Calculations on the band of the O-H stretch of OH bonded to Si (one mode per cell) at the reacting site after the step O-H* + (O)2Hf(C5H5)(NMe2)* → (O)3Hf(C5H5)* + HNMe2 (earlier: HfCp(NMe2)3 binds at O-H and loses NMe2 as HNMe2, then the grafted group loses NMe2 as HNMe2 to another O-H) on a-SiO2 (4.1 OH/nm²) (1.5 nm² surface cell) with r2SCAN+rVV10 (remark: one small patch, and a learned potential made the glass; the product may have lower forms) yield an average length of the stretching bonds of 0.961 angstrom and a Cartesian harmonic force constant k coupling the two atoms along their bond of 49.8 eV/Å².